Computed values

crystal, system, theory, remark, result
a-InGaO (In:Ga = 1:5), "Ga atom (bonded to 4 O; 3.71 Å from the defect) at interstitial H (charge -1; as H on metal; nearest metals Ga at 1.5 Å, Ga at 2.7 Å, Ga at 2.8 Å, Ga at 2.9 Å and Ga at 3.1 Å)", LAK on r2SCAN geometries, such values missed their lab check; a learned potential made the glass; usually not the lowest form at this charge, gallium-71 quadrupolar coupling C_Q 19.1 MHz
amorphous Ga-Zn oxide (Ga:Zn = 5:1), "Ga atom (neighbours O at 1.85, 1.89, 1.91 and 1.93 Å; nearest metal Ga at 3.05 Å; 3.97 Å from the defect) at an O vacancy (charge +2; the missing O was bonded to 3 Ga; nearest metals Ga at 1.9 Å, Ga at 2.8 Å, Ga at 2.9 Å, Ga at 3.1 Å and Ga at 3.6 Å)", r2SCAN meta-GGA, such values missed their lab check; a learned potential made the glass; includes a lasting rearrangement of the glass, gallium-71 quadrupolar coupling C_Q -10.1 MHz; electric-field-gradient (EFG) asymmetry η 0.78